* La2Mo2O9 (P1), (001) surface: r2SCAN meta-GGA γ_surf 0.52 J m-2